Simulation summary

Task: estimate the PET-OMAD-S (machine-learned potential) result for Na₃LuCl₆ (R3̄).
Answer: Voigt–Reuss–Hill shear modulus 10.42 GPa, Hill-averaged Young's modulus 27.42 GPa, second-order elastic constant C11 35.58 GPa, second-order elastic constant C12 17.53 GPa, second-order elastic constant C13 18.91 GPa and second-order elastic constant C33 42.65 GPa

Task: estimate the SevenNet-0 (machine-learned potential) result for In₅GaPAs₅ (Cm).
Answer: Voigt–Reuss–Hill shear modulus 19.89 GPa, Hill-averaged Young's modulus 52.19 GPa, maximum zone-centre vibrational frequency of the computational cell 299.1 cm^-1, Ga₆PAs₅–In₆PAs₅ mixing energy (Cm endmembers as reference) 4.226 meV/atom, νH 0.312 and hardness (Vickers, empirical estimate) 3.003 GPa

Q: What does DFT (PBEsol) give for SbGaO₂Se (P4mm)?
A: The Voigt–Reuss–Hill shear modulus is 22.19 GPa, the Hill-averaged Young's modulus is 62.17 GPa, the second-order elastic constant C11 is 172.2 GPa, the second-order elastic constant C12 is 114.6 GPa, the second-order elastic constant C13 is 61.85 GPa and the second-order elastic constant C33 is 141.3 GPa.

Task: estimate the PET-MAD-S 1.6 (machine-learned potential) result for MgHg₄SeTe₄ (Imm2).
Answer: Voigt–Reuss–Hill shear modulus 12.58 GPa, Hill-averaged Young's modulus 34.15 GPa, νH 0.357, longitudinal wave velocity of the polycrystalline aggregate 2.853 km/s, polycrystalline transverse sound velocity 1.344 km/s and Debye characteristic temperature from elastic data 139.3 K

Task: estimate the PET-OMAD-S (machine-learned potential) result for Zn₂SnGeP₄ (I4̄).
Answer: Voigt–Reuss–Hill shear modulus 40.90 GPa, Hill-averaged Young's modulus 103.8 GPa, second-order elastic constant C11 110.6 GPa, second-order elastic constant C12 57.26 GPa, second-order elastic constant C13 56.93 GPa and second-order elastic constant C33 112.5 GPa

Task: estimate the SevenNet-l3i5 (machine-learned potential) result for Pd₇Ag₂ (P3̄1m).
Answer: Voigt–Reuss–Hill shear modulus 45.59 GPa, Hill-averaged Young's modulus 124.2 GPa, second-order elastic constant C11 231.3 GPa, second-order elastic constant C12 120.5 GPa, second-order elastic constant C13 102.9 GPa and second-order elastic constant C33 238.6 GPa

Task: estimate the PET-OMat-S (machine-learned potential) result for Ni8Si7Ge (R3).
Answer: Voigt–Reuss–Hill shear modulus 38.36 GPa, Hill-averaged Young's modulus 107.1 GPa, maximum zone-centre vibrational frequency of the computational cell 369.2 cm^-1, NiSi–NiGe mixing energy (P213 endmembers as reference) 8.847 meV/atom, νH 0.396 and longitudinal wave velocity of the polycrystalline aggregate 5.818 km/s

Q: What does PET-OMat-S (machine-learned potential) give for Gd₃Pd₃Cd₂Sn (Amm2)?
A: The Voigt–Reuss–Hill shear modulus is 24.59 GPa, the Hill-averaged Young's modulus is 66.69 GPa, the maximum zone-centre vibrational frequency of the computational cell is 157.9 cm^-1, the GdPdSn–GdPdCd mixing energy (P6̄2m endmembers as reference) is 4.249 meV/atom, the νH is 0.356 and the longitudinal wave velocity of the polycrystalline aggregate is 3.450 km/s.

Q: What does SevenNet-l3i5 (machine-learned potential) give for K2RbAg3O6 (P2/m)?
A: The Voigt–Reuss–Hill shear modulus is 15.93 GPa, the Hill-averaged Young's modulus is 42.01 GPa, the maximum zone-centre vibrational frequency of the computational cell is 520.0 cm^-1, the RbAgO₂–KAgO₂ mixing energy (Pmmm endmembers as reference) is 1.402 meV/atom, the νH is 0.318 and the longitudinal wave velocity of the polycrystalline aggregate is 3.619 km/s.

Task: estimate the PET-OMat-S (machine-learned potential) result for TaTi₃P₄ (C2).
Answer: Voigt–Reuss–Hill shear modulus 77.85 GPa, Hill-averaged Young's modulus 197.6 GPa, maximum zone-centre vibrational frequency of the computational cell 375.0 cm^-1, TiP–TaP mixing energy (I41md endmembers as reference) -3.702 meV/atom, νH 0.269 and longitudinal wave velocity of the polycrystalline aggregate 6.433 km/s

Q: What does DFT (PBEsol) give for YAgTe₂ (P4̄2₁m)?
A: The Voigt–Reuss–Hill shear modulus is 23.37 GPa, the Hill-averaged Young's modulus is 59.94 GPa, the second-order elastic constant C11 is 67.90 GPa, the second-order elastic constant C12 is 30.71 GPa, the second-order elastic constant C13 is 38.66 GPa and the second-order elastic constant C33 is 61.78 GPa.

Task: estimate the PET-MAD-S 1.6 (machine-learned potential) result for PdPtGe (I4̄m2).
Answer: Voigt–Reuss–Hill shear modulus 39.58 GPa, Hill-averaged Young's modulus 109.9 GPa, second-order elastic constant C11 210.8 GPa, second-order elastic constant C12 148.8 GPa, second-order elastic constant C13 150.6 GPa and second-order elastic constant C33 172.3 GPa

Q: What does SevenNet-0 (machine-learned potential) give for Ag2BiO3 (Pc)?
A: The Voigt–Reuss–Hill shear modulus is 18.39 GPa, the Hill-averaged Young's modulus is 51.73 GPa, the νH is 0.406, the longitudinal wave velocity of the polycrystalline aggregate is 3.773 km/s, the polycrystalline transverse sound velocity is 1.497 km/s and the Debye characteristic temperature from elastic data is 200.7 K.

Q: What does MACE-MPA-0+D3(BJ) (machine-learned potential) give for In₂Ga₂AlAs₃Sb₂ (Cm)?
A: The Voigt–Reuss–Hill shear modulus is 22.48 GPa, the Hill-averaged Young's modulus is 59.58 GPa, the maximum zone-centre vibrational frequency of the computational cell is 334.6 cm^-1, the Ga₄AlAs₃Sb₂–In₄AlAs₃Sb₂ mixing energy (R3m endmembers as reference) is 4.996 meV/atom, the νH is 0.325 and the hardness (Vickers, empirical estimate) is 3.394 GPa.

Q: What does hybrid DFT (HSE06) give for K₃NbO₂Se₂ (Fmm2)?
A: The Voigt–Reuss–Hill shear modulus is 8.40 GPa, the Hill-averaged Young's modulus is 21.13 GPa, the νH is 0.258, the longitudinal wave velocity of the polycrystalline aggregate is 3.073 km/s, the polycrystalline transverse sound velocity is 1.755 km/s and the Debye characteristic temperature from elastic data is 185.9 K.

Q: What does PET-MAD-S 1.6 (machine-learned potential) give for MgLaPdSi₂ (I4̄m2)?
A: The Voigt–Reuss–Hill shear modulus is 46.98 GPa, the Hill-averaged Young's modulus is 118.4 GPa, the second-order elastic constant C11 is 136.6 GPa, the second-order elastic constant C12 is 52.36 GPa, the second-order elastic constant C13 is 57.11 GPa and the second-order elastic constant C33 is 133.6 GPa.

Q: What does PET-MAD-S 1.6 (machine-learned potential) give for Sr₄PSbCl₂ (P2/m)?
A: The Voigt–Reuss–Hill shear modulus is 19.97 GPa, the Hill-averaged Young's modulus is 48.63 GPa, the maximum zone-centre vibrational frequency of the computational cell is 239.2 cm^-1, the νH is 0.218, the longitudinal wave velocity of the polycrystalline aggregate is 3.885 km/s and the polycrystalline transverse sound velocity is 2.334 km/s.

Q: What does MACE-MPA-0 (machine-learned potential) give for Ta₂Nb₅N₇ (P6̄m2)?
A: The Voigt–Reuss–Hill shear modulus is 174.2 GPa, the Hill-averaged Young's modulus is 457.1 GPa, the second-order elastic constant C11 is 661.0 GPa, the second-order elastic constant C12 is 277.5 GPa, the second-order elastic constant C13 is 244.5 GPa and the second-order elastic constant C33 is 798.3 GPa.

Task: estimate the PET-OMAD-S (machine-learned potential) result for La₄AsPSe₂ (C2).
Answer: Voigt–Reuss–Hill shear modulus 20.91 GPa, Hill-averaged Young's modulus 57.00 GPa, maximum zone-centre vibrational frequency of the computational cell 221.9 cm^-1, La₂AsSe–La₂PSe mixing energy (C2/c endmembers as reference) 0.981 meV/atom, νH 0.363 and longitudinal wave velocity of the polycrystalline aggregate 3.983 km/s

Task: estimate the PBE0 result for CsTiSe₂ (C2/c).
Answer: Voigt–Reuss–Hill shear modulus 6.62 GPa, Hill-averaged Young's modulus 17.04 GPa, maximum zone-centre vibrational frequency of the computational cell 368.2 cm^-1, max. atomic spin moment ms 0.882 μ_B, νH 0.287 and longitudinal wave velocity of the polycrystalline aggregate 2.401 km/s

Q: What does PET-OMat-S (machine-learned potential) give for Ir12Sn3Ge (P-42m)?
A: The Voigt–Reuss–Hill shear modulus is 72.97 GPa, the Hill-averaged Young's modulus is 199.6 GPa, the maximum zone-centre vibrational frequency of the computational cell is 243.6 cm^-1, the νH is 0.368, the longitudinal wave velocity of the polycrystalline aggregate is 4.388 km/s and the polycrystalline transverse sound velocity is 2.008 km/s.

Q: What does DFT (PBEsol) give for In4AlSb5 (I-4m2)?
A: The Voigt–Reuss–Hill shear modulus is 21.81 GPa, the Hill-averaged Young's modulus is 56.20 GPa, the second-order elastic constant C11 is 77.83 GPa, the second-order elastic constant C12 is 21.40 GPa, the second-order elastic constant C13 is 34.43 GPa and the second-order elastic constant C33 is 62.50 GPa.

Task: estimate the DFT (PBEsol) result for ScAgSe₂ (P3̄m1).
Answer: Voigt–Reuss–Hill shear modulus 25.36 GPa, Hill-averaged Young's modulus 68.45 GPa, second-order elastic constant C11 114.5 GPa, second-order elastic constant C12 54.28 GPa, second-order elastic constant C13 55.69 GPa and second-order elastic constant C33 121.4 GPa

Q: What does MACE-MPA-0 (machine-learned potential) give for Ru₃CuAl₆ (Amm2)?
A: The Voigt–Reuss–Hill shear modulus is 85.14 GPa, the Hill-averaged Young's modulus is 218.0 GPa, the νH is 0.280, the longitudinal wave velocity of the polycrystalline aggregate is 6.594 km/s, the polycrystalline transverse sound velocity is 3.644 km/s and the Debye characteristic temperature from elastic data is 505.3 K.